First-principles data

tetragonal YPt3Ge [P4mm] / r²SCAN / atomic volume: 18.7 Å³/atom